intermetallic CoPtNi6 in No. 123 / EAM (force field) / incompressibility 194 GPa